Simulation summary

When a single gold atom on the (111) face of iridium is calculated with r²SCAN+rVV10, the distance to the nearest Ir atom (at its lowest site) is 2.68 Å, the height above the clean surface's outermost atom (at its lowest site) is 2.16 Å, the Bader charge (at its lowest site) is -0.07 e, the magnitude of its Hirshfeld spin moment (at its lowest site) is 0.00 μB and the energy in the hcp hollow less that in the fcc hollow is 0.081 eV. We ran r²SCAN+rVV10 on a single ruthenium adatom on a pseudomorphic iridium monolayer on ruthenium (0001) (remark: functionals disagree on its spin; the added element's arrangement is assumed) and found that its distance to the nearest Ir atom (at its lowest site) is 2.48 Å, its height above the clean surface's outermost atom (at its lowest site) is 1.92 Å, its Bader charge (at its lowest site) is 0.33 e, its magnitude of its Hirshfeld spin moment (at its lowest site) is 2.31 μB and its energy in the hcp hollow less that in the fcc hollow is -0.134 eV. When a lone Mo adatom on the Ir-alloyed Cu(100) surface, with Ir in 25% of top-layer sites is calculated with r²SCAN+rVV10 (remark: the adatom is metastable, as it's lower once it enters or rearranges the surface; functionals disagree on its spin; the added element's arrangement is assumed), the distance to the nearest Ir atom (at its lowest site) is 2.31 Å, the height above the clean surface's outermost atom (at its lowest site) is 1.74 Å, the Bader charge (at its lowest site) is 0.55 e and the magnitude of its Hirshfeld spin moment (at its lowest site) is 2.64 μB. We ran DFT-PBEsol on an individual Ir adatom on top of the second pseudomorphic Ir layer on Rh(111) (remark: functionals disagree on its spin; the added element's arrangement is assumed) and found that its distance to the nearest Ir atom (at the easiest hop's saddle) is 2.40 Å, its height above the clean surface's outermost atom (at the easiest hop's saddle) is 1.94 Å, its Bader charge (at the easiest hop's saddle) is -0.05 e and its magnitude of its Hirshfeld spin moment (at the easiest hop's saddle) is 0.00 μB.